DFT results

Crystal, Symmetry, Functional, Result
Ca6Ga2N, Fm-3m, r2SCAN, nearest neighbours (Ca–N) 2.35 Å; nearest neighbours (Ca–Ga) 3.48 Å
C8HF7N2, P32, r2SCAN+rVV10, nearest neighbours (H–N) 1.03 Å; nearest neighbours (C–F) 1.33 Å; nearest neighbours (C–N) 1.33 Å; nearest neighbours (C–C) 1.37 Å
Mg9In4, I4/m, r2SCAN, nearest neighbours (Mg–In) 3.10 Å
YbSnTeO6, P312, r2SCAN, nearest neighbours (Te–O) 1.98 Å; nearest neighbours (Sn–O) 2.08 Å; nearest neighbours (Yb–O) 2.36 Å
Tl2AcPuS4, P2/m, r2SCAN+rVV10, nearest neighbours (Pu–S) 2.83 Å; nearest neighbours (Ac–S) 2.96 Å; nearest neighbours (Tl–S) 3.21 Å
Co5RhGa6, Cmmm, r2SCAN, nearest neighbours (Co–Ga) 2.45 Å; nearest neighbours (Rh–Ga) 2.53 Å
Fr2RbMnO4, Imm2, r2SCAN+U, nearest neighbours (Mn–O) 1.70 Å; nearest neighbours (Rb–O) 2.65 Å; nearest neighbours (Fr–O) 2.98 Å
K2PmErTe4, P2/m, r2SCAN+rVV10, nearest neighbours (Er–Te) 3.08 Å; nearest neighbours (Pm–Te) 3.15 Å; nearest neighbours (K–Te) 3.45 Å
Cs2HfI2Br4, I4/mmm, r2SCAN+rVV10, nearest neighbours (Hf–Br) 2.61 Å; nearest neighbours (Hf–I) 2.86 Å; nearest neighbours (Cs–Br) 3.92 Å
Y4RhIr2, R-3m, r2SCAN, nearest neighbours (Y–Ir) 2.93 Å; nearest neighbours (Y–Rh) 2.95 Å
Zr2Ta3Fe, P63/mmc, r2SCAN, nearest neighbours (Ta–Fe) 2.62 Å; nearest neighbours (Zr–Ta) 3.04 Å
LaNiRhGe2, P4/nmm, r2SCAN, nearest neighbours (Ni–Ge) 2.43 Å; nearest neighbours (Rh–Ge) 2.49 Å; nearest neighbours (La–Ge) 3.18 Å
ZnGa3Al, P-1, r2SCAN, nearest neighbours (Zn–Ga) 2.63 Å; nearest neighbours (Zn–Al) 2.69 Å
FeBe5, F-43m, r2SCAN, nearest neighbours (Be–Be) 2.07 Å; nearest neighbours (Fe–Be) 2.43 Å
CoS2, C2/m, r2SCAN, nearest neighbours (Co–S) 2.21 Å; nearest neighbours (S–S) 2.21 Å
C3H7FeN2O2S, P-1, r2SCAN+rVV10, nearest neighbours (C–H) 1.09 Å; nearest neighbours (O–N) 1.17 Å; nearest neighbours (Fe–N) 1.64 Å; nearest neighbours (C–S) 1.83 Å
TiRuCl6, P31m, r2SCAN+U+rVV10, nearest neighbours (Ti–Cl) 2.33 Å; nearest neighbours (Ru–Cl) 2.37 Å
La3Mg4Ge4, Immm, r2SCAN, nearest neighbours (Mg–Ge) 2.70 Å; nearest neighbours (La–La) 3.09 Å; nearest neighbours (La–Ge) 3.13 Å
Rb2NaNpBr6, P21/c, r2SCAN+U, nearest neighbours (Np–Br) 2.90 Å; nearest neighbours (Na–Br) 2.92 Å; nearest neighbours (Rb–Br) 3.46 Å
Ca8Fe5W3O24, P-1, r2SCAN+U, nearest neighbours (W–O) 1.91 Å; nearest neighbours (Fe–O) 1.94 Å; nearest neighbours (Ca–O) 2.27 Å
Nb3PtN, Cmcm, r2SCAN, nearest neighbours (Nb–N) 2.15 Å; nearest neighbours (Nb–Pt) 2.74 Å
Ac5Sn2O12, C2/m, r2SCAN, nearest neighbours (Sn–O) 2.05 Å; nearest neighbours (Ac–O) 2.50 Å
U2Np3O10, P-1, r2SCAN+U, nearest neighbours (Np–O) 2.28 Å; nearest neighbours (U–O) 2.29 Å
KGa3, I-4m2, r2SCAN, nearest neighbours (Ga–Ga) 2.42 Å; nearest neighbours (K–Ga) 3.51 Å; nearest neighbours (K–K) 3.63 Å
Y2PtIn8, P4/mmm, r2SCAN, nearest neighbours (Pt–In) 2.78 Å; nearest neighbours (In–In) 3.03 Å; nearest neighbours (Y–In) 3.23 Å
K2HgSnSe4, I-42m, r2SCAN+rVV10, nearest neighbours (Sn–Se) 2.55 Å; nearest neighbours (Hg–Se) 2.72 Å; nearest neighbours (K–Se) 3.37 Å
Y2CoRhGa4, Amm2, r2SCAN, nearest neighbours (Co–Ga) 2.48 Å; nearest neighbours (Ga–Ga) 2.52 Å; nearest neighbours (Rh–Ga) 2.57 Å; nearest neighbours (Y–Rh) 2.84 Å; nearest neighbours (Y–Co) 2.90 Å
SrYAgCl6, P-31c, r2SCAN+rVV10, nearest neighbours (Y–Cl) 2.64 Å; nearest neighbours (Ag–Cl) 2.74 Å; nearest neighbours (Sr–Cl) 2.89 Å
Mg5ZnSn4, P4/mmm, r2SCAN, nearest neighbours (Mg–Mg) 2.95 Å; nearest neighbours (Mg–Zn) 2.96 Å; nearest neighbours (Mg–Sn) 3.08 Å
YCu2B2C, I4/mmm, r2SCAN, nearest neighbours (B–C) 1.46 Å; nearest neighbours (Cu–B) 2.19 Å; nearest neighbours (Y–C) 2.50 Å
Na3MnCr2Te6, C2/m, r2SCAN+rVV10, nearest neighbours (Cr–Te) 2.76 Å; nearest neighbours (Mn–Te) 2.82 Å; nearest neighbours (Na–Te) 3.14 Å
HfSe2S, P21/m, r2SCAN+rVV10, nearest neighbours (Se–Se) 2.35 Å; nearest neighbours (Hf–S) 2.58 Å